DFT results

crystal	symmetry	theory	remark	result
ZnLaPO	P4/nmm	r2SCAN meta-GGA	-	ΔE for loss of Zn as a solid 0.67 eV per Zn atom; weight loss as zinc in the first decomposition step 26.0 %
TlZn2AuO4	R-3m	r2SCAN meta-GGA	the crystal is unstable	ΔE for loss of Zn as a solid 2.65 eV per Zn atom